An O atom (bonded to 2 In and 2 Zn; 2.77 Å from the defect) at an O vacancy (charge +2; the missing O was bonded to 3 In and 1 Zn; nearest metals In at 2.4 Å, Zn at 2.5 Å, In at 2.6 Å, In at 2.6 Å and In at 3.4 Å) in a-InGaZnO (In:Ga:Zn = 2:1:1) was studied in DFT-r2SCAN (remark: not checked against measurements; a learned potential made the glass; without the cell's charged background, about 0.2 eV higher per unit of positive charge; with the core hole its sign may differ), where its O 1s XPS binding energy shift (initial-state approximation) referenced to the mean of all O sites in the defect-free film equals 1.04 eV and its defect-induced initial-state shift in the O 1s binding energy of the same atom equals 0.37 eV.
The reaction O-H* + O-InMe2* → (O)2InMe* + CH4 (later ligand exchange; following O-H* + InMe3 → O-InMe2* + CH4; the grafted In is bonded to one O and one OH of the surface) on hydroxylated (111) surface of bixbyite-type In2O3, bearing 3.4 bridging OH groups per square nanometre (surface supercell of 1.78 nm²) was studied in r2SCAN+rVV10 (remark: not checked against measurements), where its overall reaction energy, products separated equals 0.82 eV, its reaction energy including product desorption, at the best site found equals 0.59 eV, its reaction energy with products still adsorbed equals 0.63 eV and its desorption energy of the volatile product equals 0.19 eV.
Within DFT-r2SCAN, the (0 0 1) surface plane of MgF2 in P42/mnm (rutile-type structure, 18.2 Å slab, relaxed in the 1×1 cell, cut between atomic planes 1.52 Å apart, with Mg and F outermost on both sides, for the Mg atom 0.24 Å below the outermost atom) is found to have an outward relaxation relative to the bulk-terminated position of -0.21 Å, an in-plane displacement from the bulk position of 0.00 Å, a partial charge from Bader analysis of 1.72 e and a nearest Mg–F separation of 1.869 Å.
Within r2SCAN+rVV10 on rescaled rev-vdW-DF2 geometries, an interstitial H atom just below the stepped (10-15) surface of ruthenium (H areal density 1.0 nm⁻², energetically preferred site between 2.15 and 4.3 Å deep) (remark: the same calculation in rev-vdW-DF2 missed its lab check on pure metals) is found to have a ΔE_abs for ½ H2(g) → H(abs) (exothermic negative) of 0.30 eV and a relative energy vs. surface H of 1.05 eV.